Calculated properties

We ran ωB97M-V//ωB97X-D3(BJ) on gaseous AlCl2(iPr-amd) (name: dichloro(N,N'-diisopropylacetamidinato)aluminium) (remark: the ion is at best metastable) and found that its weight of C-centered 2p orbitals in the relaxed anion's excess-electron orbital is 48 %, its weight of N-centered 2p orbitals in the relaxed anion's excess-electron orbital is 27 %, its weight of H-centered 1s orbitals in the relaxed anion's excess-electron orbital is 7 %, its weight of Al-centered 3p orbitals in the relaxed anion's excess-electron orbital is 5 %, its weight of C-centered 2s orbitals in the relaxed anion's excess-electron orbital is 5 % and its contribution from outside the free atoms' occupied shells to the extra electron's orbital in the optimised anion is 6 %.
We ran ωB97M-V//ωB97X-D3(BJ) on gaseous Pt(vtms)(CO)2 (name: dicarbonyl(vinyltrimethylsilane)platinum) and found that its weight of C-centered 2p orbitals in the relaxed anion's excess-electron orbital is 57 %, its weight of O-centered 2p orbitals in the relaxed anion's excess-electron orbital is 18 %, its weight of Pt-centered 5d orbitals in the relaxed anion's excess-electron orbital is 5 %, its contribution from outside the free atoms' occupied shells to the extra electron's orbital in the optimised anion is 15 % and its root-mean-square radius of the excess electron's orbital at the optimized anion geometry is 2.4 Å.